HSE06 hybrid DFT predicts that orthorhombic CaCoIr in Imma has a theoretical band gap E_g of 0.00 eV. r2SCAN meta-GGA gives K2Li2ThO4 in C2/m an energy offset between the first and second valence bands of 0.07 eV.